## wurtzite AlN (space group P63mc), vacancy of N next to interstitial H, charge -1, spin 1/2, about C1 symmetry, nucleus: Al with 1 H at 1.65 Å and 3 N at 1.94 to 1.96 Å, 3.08 Å from the atom with the most spin, mean of 2 alike
HSE results
remark: the isotropic part lacks core polarization
isotropic hyperfine parameter a for ²⁷Al: 97.1 MHz
axial hyperfine coupling constant b of ²⁷Al with A∥ = a + 2b: 9.65 MHz

## α-alumina (space group R-3c), complex of germanium substituting for aluminum and an aluminum vacancy, charge 0, spin 1, about C1 symmetry, nucleus: Al with 6 O at 1.84 to 1.99 Å, 1.87 Å from the atom with the most spin, mean of 2 alike
PBEsol on HSE06 geometries results
remark: the ground state is unsure; the isotropic part lacks core polarization
isotropic hyperfine parameter a for ²⁷Al: -8.21 MHz
axial hyperfine coupling constant b of ²⁷Al with A∥ = a + 2b: 0.47 MHz